triclinic BaLaSbO5 [P-1] was studied in r²SCAN, where its density equals 6.41 g/cm³, its energy above competing phases equals 55 meV/atom and its cohesive energy equals 5.55 eV/atom. Within r²SCAN+rVV10, orthorhombic Cu2RuS3 [Pca21] is found to have a density of 6.12 g/cm³, an energy above competing phases of 59 meV/atom and a cohesive energy of 4.45 eV/atom. Within r²SCAN+rVV10, delafossite CuRhO2 [R-3m] is found to have a density of 7.12 g/cm³ and a cohesive energy of 4.73 eV/atom. orthorhombic Ta2VN5 [Pbca] was studied in r²SCAN, where its density equals 8.22 g/cm³, its energy above competing phases equals 102 meV/atom and its cohesive energy equals 6.65 eV/atom. orthorhombic Zr2As2Te [Immm] was studied in r²SCAN+rVV10, where its density equals 6.83 g/cm³, its energy above competing phases equals 139 meV/atom, its cohesive energy equals 5.14 eV/atom and its states at Fermi level equals 0.41 per eV per atom. trigonal Sn(OH)Br [P3] was studied in r²SCAN+rVV10, where its density equals 4.66 g/cm³, its energy above competing phases equals 55 meV/atom and its cohesive energy equals 3.56 eV/atom. monoclinic LiCuO2 [C2/m] was studied in r²SCAN+U, where its density equals 4.59 g/cm³ and its energy above competing phases equals 17 meV/atom. Within r²SCAN, hexagonal Ti2CuZn3 [P63/mmc] is found to have a density of 6.84 g/cm³, an energy above competing phases of -7 meV/atom, a cohesive energy of 3.21 eV/atom and a states at Fermi level of 0.47 per eV per atom.